First-principles data

PBEsol on HSE06 geometries gives the Al–vacancy complex (Al(Mg)–V(Mg)) in magnesium oxide (Fm-3m) (charge +1, spin 1, about C2v symmetry, nucleus: Mg with 6 O at 2.05 to 2.14 Å, 2.14 Å from the atom with the most spin, mean of 4 alike) (remark: the sign means little, as η is near 1) a quadrupole coupling eQVzz/h of ²⁵Mg of -1.65 MHz. PBEsol on HSE06 geometries predicts that the Mg–H complex (Mg(B)–H(i)) in boron nitride (F-43m) (charge -1, spin 1/2, about C3v symmetry, nucleus: Mg with 1 H at 1.67 Å and 4 N at 1.80 to 1.85 Å, part of the defect, 1.67 Å from the atom with the most spin) (remark: this charge is never the stable one) has a quadrupole coupling eQVzz/h of ²⁵Mg of -11.5 MHz and a net spin on the atom (in its Voronoi cell) of 0.018 electrons.